DFT results

Within revPBE+D3(BJ), Te substituting for I in K2BrI (P4/mmm) (1 in 8) is found to have a total spin moment per cell of 1 μ_B and a max. atomic spin moment ms of 0.783 μ_B.
Within r2SCAN, a neutral Pt-on-Br antisite in K2PtBr4 (P4/mmm) (under +2.4% of biaxial strain in the (001) plane (on the ordered crystal's own axes), 28-atom cell) is found to have a total spin moment per cell of 1 μ_B and a max. atomic spin moment ms of 0.660 μ_B.
A neutral missing N atom (site 3 of 4) in trigermanium tetranitride (No. 159) (28-atom simulation cell) was studied in PBEsol (remark: doubtful), where its total spin moment per cell equals 0.333 μ_B and its max. atomic spin moment ms equals 0.030 μ_B.
Within vdW-DF, an Al atom occupying a Cd lattice site in spinel cadmium dichromium tetraoxide (No. 227) (sublattice concentration 1/4) (remark: doubtful: the moment doesn't fit the electron count, so bands are partly filled on this k-mesh) is found to have a total spin moment per cell of 24.09 μ_B and a max. atomic spin moment ms of 2.861 μ_B.
Within PBEsol+U, a Mn atom occupying a Fe lattice site in ferric niobate (No. 22) (sublattice concentration 1/8) is found to have a total spin moment per cell of 1 μ_B and a max. atomic spin moment ms of 4.099 μ_B.
A Sn atom occupying a Sb lattice site (site 4 of 4) in Al5AsSb4 (No. 160) (sublattice concentration 1/16) was studied in PBE+D3 (remark: doubtful: the moment doesn't fit the electron count, so bands are partly filled on this k-mesh), where its total spin moment per cell equals 0.554 μ_B and its max. atomic spin moment ms equals 0.170 μ_B.
Within HSE06, a neutral native Na interstitial in Na6CdCl8 (No. 225) (30-atom simulation cell) (remark: doubtful) is found to have a total spin moment per cell of 0.999 μ_B.
A neutral In antisite on the Se site (site 3 of 3) in In3GaSe3S (No. 156) (32-atom simulation cell) was studied in r²SCAN+D3(BJ)-ATM, where its total spin moment per cell equals 1 μ_B and its max. atomic spin moment ms equals 0.138 μ_B.
Within r²SCAN+rVV10, a neutral missing Cd atom in stannite copper cadmium tin sulphide (No. 121) (32-atom simulation cell) (remark: doubtful: the moment doesn't fit the electron count, so bands are partly filled on this k-mesh) is found to have a total spin moment per cell of 0.889 μ_B and a max. atomic spin moment ms of 0.056 μ_B.
A Fe atom occupying an In lattice site (site 2 of 3) in In3BAs4 (No. 6) (16.7% Fe substitution) was studied in PBE (remark: doubtful: the moment doesn't fit the electron count, so bands are partly filled on this k-mesh), where its total spin moment per cell equals 3.594 μ_B and its max. atomic spin moment ms equals 2.979 μ_B.
Within r2SCAN, a Sn atom occupying a P lattice site (site 1 of 2) in Al5P2As2Sb (No. 44) (sublattice concentration 1/6) (remark: doubtful: the moment doesn't fit the electron count, so bands are partly filled on this k-mesh) is found to have a total spin moment per cell of 0.802 μ_B and a max. atomic spin moment ms of 0.080 μ_B.
A neutral Al-on-As antisite (next to 1 Al and 3 In) in In2Ga2AlAs5 (R3m) (40-atom cell) was studied in revPBE (remark: doubtful), where its total spin moment per cell equals 0.001 μ_B.
Within MS2, a neutral Ta vacancy (site 2 of 2) in LiAgTa2O6 (R3) (40-atom cell) is found to have a total spin moment per cell of 1 μ_B and a max. atomic spin moment ms of 0.485 μ_B.
Within PBE, a Zn atom occupying a Bi lattice site in a sheet of BiSbSeTe2 (sublattice concentration 1/4) (remark: doubtful: the moment doesn't fit the electron count, so bands are partly filled on this k-mesh) is found to have a total spin moment per cell of 0.777 μ_B and a max. atomic spin moment ms of 0.068 μ_B.
Within vdW-DF-cx, a neutral missing Ba atom in BaAl2B2O7 (No. 155) (48-atom simulation cell) is found to have a total spin moment per cell of 1.995 μ_B and a max. atomic spin moment ms of 0.198 μ_B.
A Cl atom occupying a S lattice site (site 1 of 2) in iron thiophosphate (No. 12) (16.7% Cl substitution) was studied in rev-vdW-DF2, where its total spin moment per cell equals 7 μ_B and its max. atomic spin moment ms equals 3.055 μ_B.